| compound | case | theory | remark | desorption energy of the etch product [eV] |
|---|---|---|---|---|
| five-coordinate site of α-AlF3(01-12) | reaction Al(CH3)3* → Al vacancy + Al(CH3)3(g) at a top Al atom (originally bonded to 5 F), periodic surface cell, 1.92 nm² in area | r2SCAN+rVV10 | not checked against measurements; a state may be metastable; includes a rearrangement of the surface | 2.45 |
| a-Al2O3 with 7.2 F/nm² | reaction AlBr2* + F* → Al vacancy + AlFBr2(g) at a top Al atom (originally bonded to 2 O and 2 F), periodic surface cell, 1.11 nm² in area | rev-vdW-DF2//r2SCAN+rVV10 | not checked against measurements; a state may be metastable; one patch of a glass that a learned potential made; the surface is metastable, as it has a lower form | 2.65 |
| amorphous HfO2 with 6.7 F per nm² | reaction Hf(NH3)* + 4 F* → Hf vacancy + HfF4(NH3)(g) at a top Hf atom (originally bonded to 5 F and 1 O), 1.19 nm² cell | HSE06-D3(BJ)//r2SCAN+rVV10 | not checked against measurements; a state may be metastable; one patch of a glass that a learned potential made; the surface is metastable, as it has a lower form | 4.35 |